{"compound": "Hf3NbC2N2", "space_group": "P4mm", "method": "PBEsol", "near-Fermi-level density of states (DOS, window half-width ≈ 0.2 eV) [states/eV per atom]": 0.279, "G_VRH [GPa]": 178.0, "isotropic Young's modulus in the Voigt–Reuss–Hill (VRH) scheme [GPa]": 438.9, "elastic modulus C11 [GPa]": 489.7, "elastic modulus C12 [GPa]": 227.4, "elastic modulus C13 [GPa]": 109.9}
{"compound": "Ti4NiCu", "space_group": "P4/mmm", "method": "PBEsol", "bulk modulus B_0 [GPa]": 145}